* tetragonal La5In2Sb [I4/mcm, no. 140]: r²SCAN average volume of lanthanum atoms by Bader partitioning 28.7 Å^3, average volume of indium atoms by Bader partitioning 38.0 Å^3, average volume of antimony atoms by Bader partitioning 42.9 Å^3
* monoclinic CoTiF6 [C2/m, no. 12]: r2SCAN+U average volume of cobalt atoms by Bader partitioning 9.1 Å^3, average volume of titanium atoms by Bader partitioning 6.5 Å^3, average volume of fluorine atoms by Bader partitioning 15.0 Å^3
* triclinic C10H7NO2 [P-1, no. 2]: r2SCAN+rVV10 average volume of carbon atoms by Bader partitioning 9.7 Å^3, average volume of hydrogen atoms by Bader partitioning 6.1 Å^3, average volume of oxygen atoms by Bader partitioning 16.8 Å^3, average volume of nitrogen atoms by Bader partitioning 15.5 Å^3
* cubic MoFe5 [F-43m, no. 216]: r²SCAN average volume of molybdenum atoms by Bader partitioning 15.6 Å^3, average volume of iron atoms by Bader partitioning 11.9 Å^3
* trigonal NdCrTeO6 [P-31c, no. 163]: r2SCAN+U average volume of neodymium atoms by Bader partitioning 17.2 Å^3, average volume of chromium atoms by Bader partitioning 7.7 Å^3, average volume of tellurium atoms by Bader partitioning 8.4 Å^3, average volume of oxygen atoms by Bader partitioning 14.0 Å^3
* monoclinic Hf4CoCuP2 [Pm, no. 6]: r²SCAN average volume of hafnium atoms by Bader partitioning 14.3 Å^3, average volume of cobalt atoms by Bader partitioning 16.9 Å^3, average volume of copper atoms by Bader partitioning 17.0 Å^3, average volume of phosphorus atoms by Bader partitioning 19.5 Å^3
* monoclinic Eu2TiF8 [C2/m, no. 12]: r²SCAN average volume of europium atoms by Bader partitioning 16.3 Å^3, average volume of titanium atoms by Bader partitioning 7.7 Å^3, average volume of fluorine atoms by Bader partitioning 15.1 Å^3
* triclinic PdS6Br2 [P-1, no. 2]: r2SCAN+rVV10 average volume of palladium atoms by Bader partitioning 18.0 Å^3, average volume of sulfur atoms by Bader partitioning 21.9 Å^3, average volume of bromine atoms by Bader partitioning 31.8 Å^3
* monoclinic Ag3IrCl2F6 [C2/m, no. 12]: r²SCAN average volume of silver atoms by Bader partitioning 19.4 Å^3, average volume of iridium atoms by Bader partitioning 11.7 Å^3, average volume of chlorine atoms by Bader partitioning 25.8 Å^3, average volume of fluorine atoms by Bader partitioning 13.4 Å^3
* MgAg14Ge [Amm2]: r²SCAN average volume of magnesium atoms by Bader partitioning 6.1 Å^3, average volume of silver atoms by Bader partitioning 18.0 Å^3, average volume of germanium atoms by Bader partitioning 20.1 Å^3
* orthorhombic dinickel germanide: r²SCAN average volume of nickel atoms by Bader partitioning 11.0 Å^3, average volume of germanium atoms by Bader partitioning 12.7 Å^3
* monoclinic CsRb2KBr4 [P2/m, no. 10]: r2SCAN+rVV10 average volume of cesium atoms by Bader partitioning 39.1 Å^3, average volume of rubidium atoms by Bader partitioning 29.8 Å^3, average volume of potassium atoms by Bader partitioning 23.8 Å^3, average volume of bromine atoms by Bader partitioning 49.0 Å^3
* monoclinic Rb2Tl2RhO6 [C2/m, no. 12]: r²SCAN average volume of rubidium atoms by Bader partitioning 24.2 Å^3, average volume of thallium atoms by Bader partitioning 17.3 Å^3, average volume of rhodium atoms by Bader partitioning 10.9 Å^3, average volume of oxygen atoms by Bader partitioning 14.3 Å^3
* rhombohedral Ag8BiSe6 [R-3, no. 148]: r²SCAN average volume of silver atoms by Bader partitioning 19.4 Å^3, average volume of bismuth atoms by Bader partitioning 23.1 Å^3, average volume of selenium atoms by Bader partitioning 28.5 Å^3
* rhombohedral Sr2LaMg9 [R-3m, no. 166]: r²SCAN average volume of strontium atoms by Bader partitioning 23.9 Å^3, average volume of lanthanum atoms by Bader partitioning 32.4 Å^3, average volume of magnesium atoms by Bader partitioning 29.5 Å^3
* tetragonal Th3Ni2B2C3 [I4/mmm, no. 139]: r²SCAN average volume of thorium atoms by Bader partitioning 19.8 Å^3, average volume of nickel atoms by Bader partitioning 11.8 Å^3, average volume of boron atoms by Bader partitioning 6.8 Å^3, average volume of carbon atoms by Bader partitioning 16.0 Å^3
* triclinic Ba2PN3 [P-1, no. 2]: r²SCAN average volume of barium atoms by Bader partitioning 24.2 Å^3, average volume of phosphorus atoms by Bader partitioning 4.2 Å^3, average volume of nitrogen atoms by Bader partitioning 17.0 Å^3
* V3W [Cmcm]: r²SCAN average volume of vanadium atoms by Bader partitioning 11.8 Å^3, average volume of tungsten atoms by Bader partitioning 20.5 Å^3
* rhombohedral TaMnAl [R-3m, no. 166]: r²SCAN average volume of tantalum atoms by Bader partitioning 17.5 Å^3, average volume of manganese atoms by Bader partitioning 14.5 Å^3, average volume of aluminum atoms by Bader partitioning 12.4 Å^3
* hexagonal Mg3RhPt2In3 [P-62m, no. 189]: r²SCAN average volume of magnesium atoms by Bader partitioning 6.2 Å^3, average volume of rhodium atoms by Bader partitioning 23.9 Å^3, average volume of platinum atoms by Bader partitioning 30.9 Å^3, average volume of indium atoms by Bader partitioning 21.0 Å^3
* orthorhombic HfTa5 [Cmmm, no. 65]: r²SCAN average volume of hafnium atoms by Bader partitioning 15.6 Å^3, average volume of tantalum atoms by Bader partitioning 19.3 Å^3
* orthorhombic HfRhPdCu [Pmmm, no. 47]: r²SCAN average volume of hafnium atoms by Bader partitioning 12.2 Å^3, average volume of rhodium atoms by Bader partitioning 17.6 Å^3, average volume of palladium atoms by Bader partitioning 17.2 Å^3, average volume of copper atoms by Bader partitioning 12.5 Å^3
* tetragonal NiIr [P4/mmm, no. 123]: r²SCAN average volume of nickel atoms by Bader partitioning 9.5 Å^3, average volume of iridium atoms by Bader partitioning 15.4 Å^3
* triclinic Re2O4Cl5 [P1, no. 1]: r2SCAN+rVV10 average volume of rhenium atoms by Bader partitioning 11.9 Å^3, average volume of oxygen atoms by Bader partitioning 17.0 Å^3, average volume of chlorine atoms by Bader partitioning 29.1 Å^3